Crystal & Symmetry & System & Functional & Remark & Result \\
\hline
aqueous cleavage of the Si-O bond of Si(OH)3-OCH3 (a cluster model of deposited SiO2) by HF2⁻ & - & microsolvated by 3 extra waters, 1 mol/L etchant, associative route & ωB97M-V/SMD//B3LYP-D4 & this method missed its lab check & product-complex free energy at 25 °C, referenced to the free reactants -2.5 kJ mol⁻¹ \\
monoclinic HfO$_{2}$ & No. 14 & Cd-on-Hf substitution (CdHf), spin-polarized, total moment 2 μB at charge state +2 and 1 μB at charge state +1 & r2SCAN & the same atoms are lower as another defect; one charge would lose its carrier to a band; depends on the cell's size & configuration-coordinate difference ΔQ between the q = +2 and q = +1 equilibrium geometries 0.66 amu^½ Å; ΔR$_{max}$ between charge states +2 and +1 0.02 Å \\
amorphous In-Ga-Zn oxide (In:Ga:Zn = 1:3:6) & - & O atom (bonded to 1 In and 3 Zn; 3.12 Å from the defect) at an O vacancy holding one H (charge -1; as H on metal; the missing O was bonded to 1 Ga and 3 Zn; nearest metals Zn at 1.4 Å, Zn at 1.4 Å, Zn at 1.6 Å, Zn at 3.4 Å and Zn at 3.4 Å) & LAK on r²SCAN geometries & such values missed their lab check; a learned potential made the glass; metals trap two of the electrons, and in HSE06 such forms are almost never as stable as charge +1 & ¹⁷O quadrupolar coupling constant C_Q 2.11 MHz \\
CH$_{3}$C* → CH$_{3}$* + C* on Ni/Si-terminated NiSi(111) & - & - & harmonic transition-state theory on r²SCAN+rVV10//rev-vdW-DF2 & the same calculation in rev-vdW-DF2 missed its lab check on barriers & 200 °C forward rate constant, log10(k/s⁻¹) -10.5; 300 °C forward rate constant, log10(k/s⁻¹) -6.4; 400 °C forward rate constant, log10(k/s⁻¹) -3.5 \\
Ir atom inserted into amorphous HfSiO$_{4}$ & - & charge 0 e, most stable site in each amorphous cell, cell-averaged & HSE06 on r²SCAN geometries & not checked against measurements; a learned potential made the glass & solution energy relative to a free Ir atom -2.81 eV \\
oxygen vacancy in amorphous Ga–Zn–O (Ga:Zn = 1:1) & - & model 7 (162 atoms/cell) & DD-PBE0 + transition-state theory with r²SCAN prefactors & a learned potential made the glass; not checked against measurements & log10 diffusion coefficient (cm²/s) of the defect with charge +2 at T = 100 °C -25.7; log10 diffusion coefficient (cm²/s) of the defect with charge +2 at T = 200 °C -20.4; log10 diffusion coefficient (cm²/s) of the defect with charge +2 at T = 300 °C -16.9; log10 diffusion coefficient (cm²/s) of the defect with charge +2 at T = 400 °C -14.5 \\
isolated neutral N–Hg atom pair & - & lowest electronic state found, relative to the separated-atom limit & scalar-relativistic Hartree-Fock & not checked against measurements & V(r = 0.2 Å) 8791.0 eV; V(r = 0.25 Å) 5453.0 eV; V(r = 0.3 Å) 3555.9 eV; V(r = 0.35 Å) 2391.8 eV; V(r = 0.4 Å) 1669.2 eV; V(r = 0.45 Å) 1202.6 eV \\
the gas-phase ion-pair formation e⁻ + InH2(OH) → InH2⁺ + OH⁻ + e⁻ & - & - & PBE0-D3(BJ)//ωB97X-D3(BJ) & not checked against measurements & thermodynamic energy threshold E$_{thr}$ at 0 K 8.91 eV \\
half-Heusler MgNiBi & F-43m & - & PBEsol & not checked against measurements & squared Drude plasma energy 31.7 eV² \\
zinc-blende GaAs & No. 216 & Pt-on-Ga substitution (PtGa), spin-polarized, total moment 2 μB at charge state +1 and 3 μB at charge state 0 & r2SCAN & the spin is unsure; this method missed its lab check & (0/1+) charge transition level above the VBM 0.15 eV; donor ionization energy (0/1+) 0.81 eV \\
normal-density amorphous SiO$_{2}$ generated by bond switching & - & reaction Si-O + HF → Si-F + H-O of one molecule with one Si-O bond, attack at the Si of one SiO4 unit, 1.63 Å bond taken as typical, leaving O shared by 2 Si with a bridging angle of 130° & rev-vdW-DF2 on r²SCAN+rVV10 geometries & barely checked against measurements; the glass is a bond-switching model; probably about 0.2 eV too low, to judge by coupled cluster on molecules & transition-state energy relative to the gas-phase molecule and pristine glass 1.02 eV; activation energy relative to the molecule's lowest-energy state next to the bond 1.41 eV \\
a 5-atom Mo cluster on Al(111) & - & lowest form found, unreacted with the surface & PBEsol & the same calculation in r2SCAN+rVV10 missed its lab check; rests on an intact structure that is metastable against reacting with the surface & energy gain per atom on clustering of isolated adatoms (positive if clustering is favorable) 1.60 eV; detachment energy of one atom to an isolated adatom 1.97 eV; energy per atom relative to the bulk metal 1.87 eV; per-atom atomization energy of the supported cluster, to free atoms and the bare surface 5.25 eV; fragmentation energy into adsorbed clusters of 3 and 2 atoms 1.73 eV \\